Calculated properties

[r2SCAN] SrAl2H8 in C2/m: ΔEf = -0.25 eV/atom